Simulation summary

When InFrO2 (space group I-42d) is calculated with PBEsol, the cell volume per atom is 21 Å³ per atom.